First-principles data

Zn2GaPN4 in Pmn21, No. 31; r²SCAN+rVV10; density ρ 5.65 g/cc; energy above the convex hull of competing phases 24 meV atom⁻¹; cohesive energy per atom 4.27 eV/atom
BaAu2GeSe4 in C2221, No. 20; r²SCAN+rVV10; density ρ 7.07 g/cc; energy above the convex hull of competing phases -4 meV atom⁻¹; cohesive energy per atom 3.88 eV/atom
Mo-Ga compound Mo2Ga in P-3m1, No. 164; DFT (r2SCAN); density ρ 9.46 g/cc; energy above the convex hull of competing phases 163 meV atom⁻¹; cohesive energy per atom 4.71 eV/atom; D(EF) 0.57 per eV per atom
Lu8Y7TiO18(O2)7 in P1; DFT (r2SCAN); density ρ 7.27 g/cc; energy above the convex hull of competing phases 69 meV atom⁻¹; cohesive energy per atom 6.49 eV/atom
bismuth copper sulfide Bi5Cu4S10 in C2/m, No. 12; DFT (r2SCAN); density ρ 6.43 g/cc; energy above the convex hull of competing phases 7 meV atom⁻¹; cohesive energy per atom 3.34 eV/atom; D(EF) 0.38 per eV per atom; vs experiment: density = 6.39 g/cm³ (single crystal, X-ray density, X-ray diffraction)
Y-Pd-Au compound Y2Pd5Au5 in C2/m, No. 12; DFT (r2SCAN); density ρ 13.32 g/cc; energy above the convex hull of competing phases 30 meV atom⁻¹; cohesive energy per atom 4.43 eV/atom; D(EF) 0.28 per eV per atom
calcium vanadium molybdenum oxide Ca16V15MoO48 in P-1, No. 2; r²SCAN+U; density ρ 4.34 g/cc; energy above the convex hull of competing phases 1 meV atom⁻¹
γ-magnesium hydride; r²SCAN+rVV10; density ρ 1.48 g/cc; energy above the convex hull of competing phases -273 meV atom⁻¹; cohesive energy per atom 2.44 eV/atom; vs experiment: MgH2 (P42/mnm): cohesive energy = 658.3 kJ/mol (298 K); MgH2 (rutile, P42/mnm): density = 1.419 g/cm³ (X-ray)
orthorhombic thulium manganite; r²SCAN+U; density ρ 8.20 g/cc; energy above the convex hull of competing phases 30 meV atom⁻¹
Bi7ScSb8O32 in C2; DFT (r2SCAN); density ρ 7.85 g/cc; energy above the convex hull of competing phases 24 meV atom⁻¹; cohesive energy per atom 4.32 eV/atom
PdCu2Zn5 in I4/mmm; DFT (r2SCAN); density ρ 8.84 g/cc; energy above the convex hull of competing phases 15 meV atom⁻¹; cohesive energy per atom 2.64 eV/atom; D(EF) 0.26 per eV per atom
Ag8Hg16In7MoSe32 in P1, No. 1; r²SCAN+rVV10; density ρ 6.94 g/cc; energy above the convex hull of competing phases 69 meV atom⁻¹; cohesive energy per atom 2.63 eV/atom; D(EF) 0.05 per eV per atom